First-principles data

* MgCN₂ (space group R3̄m), Zn_Mg: r2SCAN with HSE06 band edges acceptor level (0/−1) above E_v 4.72 eV, acceptor level (0/−1) below E_c 0.37 eV, double acceptor level (−1/−2) above E_v 4.91 eV, double acceptor level (−1/−2) below E_c 0.17 eV
* C₈H₄N₄O₂Pb (1 1 1) (space group C222₁), H-terminated, with 2 N beneath, from the bulk band edges: HSE06 IP 7.14 eV
* SnInS₃ (space group P3̄1m): r2SCAN+rVV10 calculated monolayer bandgap E_g 1.38 eV, calculated lowest single-layer direct bandgap 1.74 eV, calculated energy gap of an isolated layer including spin–orbit effects 1.38 eV
* DySBr (space group Pmmn): r2SCAN+rVV10 (remark: 4f levels left out) energy per unit area required to peel a layer from the bulk 13.3 meV/Å^2, E_exf 48 meV/atom, monolayer ionization energy 7.12 eV, electron affinity E_EA of the free-standing monolayer 3.80 eV, monolayer thickness t (top to bottom atomic plane) 6.20 Å
* GaN, Se_N, in the growth that favours it most: r2SCAN with HSE06 band edges (remark: further charges may be stable) midgap formation energy 2.04 eV
* BiCaO₃ (101̄7) (space group R3), Bi-terminated, with O beneath, from the bulk band edges: r2SCAN IP 4.82 eV
* Cu₂BiAgF₈ (0 0 1) (space group I422), terminated by a half layer of Cu, with 4 F beneath: r2SCAN on-site magnetic moment μ of the outermost Cu atoms 0.73 μB
* columbite-type V₂ZnO₆, vanadium on the Zn site: r2SCAN with HSE06 band edges (remark: further charges may be stable) unpaired electron number in the q = -3 state 4
* HgCu₂GeTe₂Se₂ (space group C2), Hᵢ: r2SCAN+rVV10 with HSE06 band edges donor level (+1/0) above E_v 0.42 eV, donor level (+1/0) below E_c 0.00 eV
* SiO₂ (space group P3₂21), Mg diffusing interstitially, α-quartz, q = +2: HSE06 migration barrier along [0 0 1] 0.10 eV
* ferroelectric orthorhombic HfO₂, Lu_Hf: HSE06 (remark: the host may rearrange around Lu_Hf(+1); shallow levels aren't counted) highest charge state in which the defect is stable 1 e
* cubic perovskite NiKF₃, neutral Vac_F, F-rich: r2SCAN+U net moment change 1 μB